Zn3P2F2 (P2) by r2SCAN+rVV10 -> mean atomic volume 16 Å³/atom
vacancy-ordered double perovskite cesium tin(IV) iodide, element: Cs by r2SCAN+rVV10, harmonic -> softest optical mode frequency at the Γ point (r2SCAN, negative for an unstable mode) 14 cm-1, highest Γ-point phonon frequency without LO-TO splitting (r2SCAN) 162 cm-1, lowest cell-doubling phonon frequency (r2SCAN, negative if imaginary) 17 cm-1, largest-magnitude imaginary frequency in the r2SCAN phonon spectrum (shown as negative, 0 if none) 0 cm-1, highest r2SCAN phonon frequency 178 cm-1, ⟨ωph⟩ (r2SCAN) 69 cm-1
Ca1 H6 Ir1 Rb1 (#156) by r2SCAN meta-GGA -> low-frequency dielectric constant 7
CaLuTe2 (R-3m) by r2SCAN+rVV10 -> mean atomic volume 29 Å³/atom